(0001)-oriented hexagonal MnAu$_3$ surface in P6$_3$/mmc, 7.0 Å thick layer by HSE06 hybrid DFT (remark: not the ground state) → highest spin moment of any atom 4.603 Bohr magnetons
(100)-oriented monoclinic SrTcO$_3$ surface in C2/m, 18.2 Å thick layer by r2SCAN+D3(BJ)-ATM → surface energy γ 0.62 J m⁻²
rhombohedral MgHf$_2$C in R3m by DFT (PBEsol) → DOS within ~0.2 eV of E$_F$ 0.632 states/eV per atom, avg. Fermi velocity v$_F$ 3.321 10⁵ m/s
monoclinic Be$_2$Ge$_2$PSbAs$_2$ in C2 by DFT-LDA → mean atomic volume 19.7 Å3/atom